Computed values

crystal	system	method	remark	saddle-point energy with respect to the gaseous reactant [eV]
the reaction (CH3)3CNH2* → CH3C(CH2)(CH3)NH2* + H* on Ru(0001) precovered with 7.9 NH per nm²	1.02 nm² cell	rev-vdW-DF2	this method missed its lab check on clean surfaces' barriers; any barrier to entering the layer is left out	0.02